Simulation summary

| Crystal | Symmetry | System | Functional | E_strained − E_unstrained [meV atom⁻¹] | ⟨σ∥⟩ (tension positive) [GPa] |
|---|---|---|---|---|---|
| Pt2TiS2Se4 | No. 156 | under biaxial strain of -1.5% in the (0001) plane, other dimensions fixed | r2SCAN+D3(BJ)-ATM | 6.010 | -3.135 |